First-principles data

* Nb₆CN₂ [#162]: PET-OMat-S (machine-learned potential) incompressibility 232 GPa
* Na₄K₂RbCsSe₄ [#107]: PBEsol incompressibility 21 GPa
* (010)-oriented Pt₂B surface [#58], thickness t = 5.6 Å: HSE06 (remark: doubtful: it includes the strain energy of another functional's geometry) E_surf 2.09 J/m^2
* hexagonal yttrium disilicide, Ge_Si center, 1 in every 16 substituted: WC density of electronic states g(E) within roughly 0.4 eV on either side of the Fermi level 0.520 states/eV per atom